Calculated properties

Calculations on Ga2Al2NP3 in P3m1, trigonal with GGA-PBEsol yield an a-axis lattice constant of 3.669 Å, a c-axis lattice parameter of 12.13 Å, a crystallographic density Dx of 3.527 g cm⁻³, an avg. NN distance rNN of 2.195 Å and a shortest nearest-neighbor distance of 1.963 Å.
Calculations on HfS2 in I41/amd with GGA-PBEsol yield an a-axis lattice constant of 7.229 Å and a c-axis lattice parameter of 10.20 Å.
With r²SCAN, we obtain for a Ta(Nb) center (15-fold site) in Nb5AlSn2 in C2/c, monoclinic (1 out of 20) (remark: doubtful: the cells may differ in a second way, such as a distortion that only some of them made, so their differences needn't come from the stated change) an a-axis lattice constant of 11.89 Å, a length of lattice vector b of 10.68 Å and a c-axis lattice parameter of 5.185 Å.
Calculations on Cs2MoOF5 in I4mm with HSE yield an a-axis lattice constant of 6.588 Å, a c-axis lattice parameter of 9.250 Å, a crystallographic density Dx of 3.910 g cm⁻³, an avg. NN distance rNN of 2.182 Å and a shortest nearest-neighbor distance of 1.688 Å.